At the r2SCAN, with independent particles level, MnPd19 (space group P4/mmm) shows an Im(ñ) of the film at 193 nm of 1.52 and a film n at 193 nm of 0.89.
According to r2SCAN meta-GGA, Ca4HfN4 (space group P-1) has an E_form of -1.4 eV atom⁻¹.
According to r2SCAN meta-GGA, Fe2PdAl2B2 (space group Cmmm) has a magnetic moment per atom of 0.0 μ_B/atom.
According to r2SCAN meta-GGA, Ga2MgSc (space group P4/mmm) has a B_0 of 69 GPa.
According to r2SCAN meta-GGA, Nb2Te (space group C2/m) has a mean imaginary relative permittivity ε″ due to interband transitions in the 800–2500 nm range of 34.9, an average 700–1350 nm optical absorption per particle volume for a small spherical nanoparticle in water of 3.8 μm² per μm³ and an average 400–700 nm optical absorption per particle volume for a small spherical nanoparticle in water of 12.1 μm² per μm³.
At the r2SCAN+rVV10 level, a (110)-oriented O4SnTi surface (space group Cmmm) shows a specific surface energy of 1.4 J/m².
According to r2SCAN+rVV10, LiSiBO4 (space group I-4) has a modulus of rigidity of 77 GPa and a modulus of elasticity of 185 GPa.
At the HSE06 hybrid DFT level, AgPS (space group Pnma) shows a calculated E_g of 0.9 eV.
At the HSE06 hybrid DFT level, β-beryllium oxide shows a calculated E_g of 9.1 eV. Measurements on BeO (wurtzite, P63mc) find a band gap of 10.59 eV.
At the r2SCAN meta-GGA level, double perovskite Ba2LiO6Re shows a ρ of 6.99 g cm⁻³, an energy relative to the most stable decomposition products of -89 meV atom⁻¹ and a cohesive energy of the solid of 5.62 eV atom⁻¹.
At the AMSET without the carriers' screening of phonons (r2SCAN's bands fitted to HSE06's, with spin-orbit coupling) level, Sb2Se2Te (space group R3m) shows an AMSET-predicted Seebeck coefficient α at n_h = 10¹⁹ cm⁻³ and T = 600 K of 322 μV K⁻¹, an intrinsic hole–polar-phonon scattering rate at 600 K of 73.6 per ps and a POP share of the total hole scattering rate at 600 K (pure crystal) of 88 %.
At the r2SCAN meta-GGA level, Pd5Sb3Sr2 (space group Ibam) shows a ρ of 7.93 g cm⁻³, an energy relative to the most stable decomposition products of 42 meV atom⁻¹, a cohesive energy of the solid of 3.93 eV atom⁻¹ and a DOS at E_F of 0.57 per eV per atom.
According to r2SCANh, In2AlP3 (space group Imm2) has an electronic part of the relative permittivity (ε_el) of 8.25, a min. optical phonon freq. (Γ point) of 73 cm⁻¹ and a highest phonon frequency at Γ with the non-analytical term correction of 453 cm⁻¹.
According to r2SCAN meta-GGA, AsNThZn (space group R-3m) has a r2SCAN high-frequency relative permittivity of 10.53.
According to r2SCAN meta-GGA, CoIr3 (space group I4/mmm) has a magnetic moment per atom of 0.7 μ_B/atom.
According to r2SCAN+rVV10, Ag3SnTe3 (space group R-3) has a modulus of rigidity of 16 GPa and a modulus of elasticity of 43 GPa.
According to r2SCAN meta-GGA, wurtzite cadmium sulfide has an electron effective mass in the lightest direction of 0.16 mₑ, a m*_e along the heaviest axis of 0.17 mₑ, an interband spacing to the next-higher band at the electron band edge of 1.59 eV, a smallest splitting between the lowest and next conduction bands near the conduction band minimum of 1.50 eV, an abs(E_c↑ − E_c↓) of 0.00 eV and a hole effective mass in the lightest direction of 1.16 mₑ. Experimentally, it has an electron mass of 0.21 m_e (average weighted mass) and a hole mass of 0.8 m_e (density-of-states).
According to r2SCAN+D4, rhombohedral Bi (space group R-3m) has an E_form of 0.0 eV atom⁻¹.
According to r2SCAN meta-GGA, BeHfTe (space group P4/nmm) has a maximum local magnetic moment of 0.41 μB, a magnetic polarization J of 0.00 T, an unsigned degree of spin polarisation at E_F of 0.00 % and an E(lowest non-FM order) − E(FM) of -5 meV per magnetic atom.
At the r2SCAN meta-GGA level, HfRh2 (space group Pnma) shows an E_form of -0.9 eV atom⁻¹.
According to r2SCANh, rock-salt strontium oxide has a total (electronic + ionic) dielectric constant of 16. In the lab, SrO (Fm-3m) shows a static permittivity of 13.3 (cubic).
According to r2SCAN meta-GGA, magnesium chromate (MgCrO4) (space group Cmcm) has a magnetic moment per atom of 0.0 μ_B/atom.
At the HSE06 hybrid DFT level, Hg3SSe2 (space group Cc) shows a magnetic moment per atom of 0.0 μ_B/atom.
At the r2SCAN+U level, Mn2O8Ti3 (space group C2/m) shows a modulus of rigidity of 40 GPa and a modulus of elasticity of 110 GPa.